## tetradymite-type Sb₂Te₂Se (R3̄m)
r2SCAN+D4 results
formation energy: -0.19 eV per atom

## Cu alloyed with Al (T = 900 K)
r2SCAN results
free energy of segregation to grain boundaries: -0.152 eV
segregation energy at the deepest site: -0.232 eV
volume added per dissolved atom: 2.64 Å³

## Ru(0001) bonded to KCl(001)
r2SCAN+rVV10 results
spacing: 2.67 Å

## BeS(110) [F4̄3m] grown on La₂O₃(0001) [P3̄m1]
r2SCAN+rVV10 with HSE06 band edges results
valence offset (film less substrate): 1.32 eV
conduction offset (film less substrate): 0.128 eV

## HfTe₂(0001) [P3̄m1]/Ba₅Ta₄O₁₅(0001) [P3̄m1] interface
r2SCAN+rVV10 results
shortest distance across: 3.42 Å
interface dipole: 0.410 eV

## Cu(111) [Fm3̄m]/CaCd₂Sb₂(0001) [P3̄m1] interface
r2SCAN+rVV10 results
shortest distance across: 2.57 Å
interface dipole: 1.10 eV

## monolayer α-In2Se3 (tetrahedral In down) on Au(110)
r2SCAN+rVV10 with HSE06 band edges results
remark: this method failed a lab check: a barrier's change between two contacts, against spectra
electron barrier: 0.317 eV
hole barrier: 1.22 eV

## stack of two AgInP₂Se₆ monolayers
r2SCAN+rVV10 results
remark: this method failed a lab check: work of separation
work of separation: 0.265 J/m²